O9Sc4Y2 (space group R3), neutral Y vacancy defect (7-fold site), 60-atom cell, μ_i = μ_i(pure element) / PBEsol / formation enthalpy 12.65 eV
hexagonal α-Al2S3 / MACE-MPA-0 (machine-learned potential) / E_f -1.07 eV per atom [measured: formation enthalpy -172.9 kcal/mol (298 K, combustion microbomb calorimetry)]
Sc6AlInN8 (space group Pmm2) / r2SCAN / average distance d_avg from Al to the 6 nearest atoms 2.160 Å
Co3GaNbTa (space group P-6m2) / PBE / E_f -0.27 eV per atom
CoPdSi2(001) slab (space group P2_1), 9.2 Å thick film / LDA / D(E_F) 0.612 states/eV per atom
BrI11Mg4Pb2 (space group Pm) / PBEsol+D3(BJ) / V/N 32.5 Å^3/atom
GeSSb2Te3 (space group R3m), 2D slab, 1-layer / PBE (remark: doubtful) / electron affinity (EA) 4.44 eV
Sr3Ti2SnO9 (space group P4/mmm), F substituting for O (site 1 of 4), 1 in 18 / PBE / substitution energy E_sub -0.26 eV
Pb4SnSe5 (space group I4/mmm), (100) surface, 8.6 Å film / vdW-DF-cx / electron affinity (EA) 3.68 eV
scheelite-type NaO4Re(001) slab, 5.8 Å thick film / PBEsol / electron affinity (EA) 4.33 eV
Br3Cl3Cs2Ti(11-20) slab (space group R3m), 7.4 Å thick film / r2SCAN+rVV10 / γ_surf 0.19 J/m²
HfVO4 (space group Pc), (010) surface, 4.9 Å film / PBE / VBM depth below vacuum 5.26 eV
rutile GeO2(110) slab, 12.5 Å thick film / PBEsol / theoretical bandgap energy 1.50 eV [measured: bulk GeO2 (rutile, P42/mnm): band gap 4.68 eV]
IrCo2Ni (space group Pmmm), (110) surface, 8.4 Å film / revPBE (remark: not the ground state) / workfunction 5.02 eV
Cu2Sb2Sr(110) slab (space group P4/nmm), 6.8 Å thick film / optB86b-vdW / workfunction 4.23 eV
Al4AsSb3 (space group P-43m) / PBE / V/N 28.4 Å^3/atom